Computed values

t-WSi$_2$(110)/Si-terminated 3C-SiC(111) coincidence interface containing interstitial C, one solute atom per 0.71 nm², matched at 4:9 surface cells, rotated by 0.2°, SiC strained by -1.7% and -2.5%; r²SCAN (remark: not checked against measurements; an idealized interface, with no sites tried inside the SiC); segregation energy from an interstitial site in bulk WSi2 (negative if bound) (most stable site) -4.72 eV
interstitial F at the (112)[1-10] symmetric tilt grain boundary in C11b WSi2, one solute atom per 0.82 nm²; GGA-PBEsol (remark: not checked against measurements); segregation energy from an interstitial site in bulk WSi2 (negative if bound) (most stable site) -3.29 eV